First-principles data

crystal; symmetry; system; functional; length of the most stretched Hf–Si bond at 12.5% tensile strain [Å]; length of the most stretched Hf–Si bond at 15% tensile strain [Å]; length of the most stretched Hf–Si bond at 17.5% tensile strain [Å]; length of the most stretched Hf–Si bond at 20% tensile strain [Å]; length of the most stretched Hf–Si bond at 22.5% tensile strain [Å]; length of the most stretched Hf–Si bond at 25% tensile strain [Å]
hafnium disilicide (HfSi2); Cmcm; C49, cell axes c < a < b, [010] tensile loading with transverse stresses relaxed to zero; r2SCAN; 3.191; 3.253; 3.324; 3.409; 3.494; 3.575